When trigonal In2H2IBr3 (space group P3m1) is calculated with r²SCAN+D3(BJ), the density of states within about 0.2 eV of the Fermi level is 0.161 states/eV per atom.